Simulation summary

Within PET-MAD-S 1.6 (machine-learned potential), rhombohedral Bi7AlGa6 [#160] (remark: without LO-TO splitting) is found to have a highest-frequency Γ mode without LO–TO splitting of 291 cm^-1.
cubic LaMg4Ba [#216] was studied in HSE06 (remark: without LO-TO splitting), where its highest-frequency Γ mode without LO–TO splitting equals 254 cm^-1.
orthorhombic Bi2WO6 (BWO) [#41] (at 4 GPa) was studied in HSE06, where its theoretical direct band gap equals 2.982 eV.
tetragonal Sn3IrLa [#107] was studied in r2SCAN, where its ρ(300 K) equals 32.1 uOhm cm.